[SevenNet-0 (machine-learned potential)] SiGe₃O₈ (space group #156) (remark: doubtful: the cell and its end members may not have kept one structure): energy of mixing from SiO2 and GeO2 in the P63/mmc structure = 9.115 meV/atom